DFT results

r²SCAN+rVV10 gives SnPt2O6 (space group C2/m) an in-plane effective electron mass m*e,∥ of 1.0 m_e, an electron effective mass for density of states calculations of 1.7 m_e, an effective DOS Nc (T = 300 K) of 5.5e+19 cm⁻³, an energy distance from the lowest conduction band to the next of 0.07 eV, a hole effective mass mp* of 2.5 m_e and an in-plane hole mass of 1.8 m_e.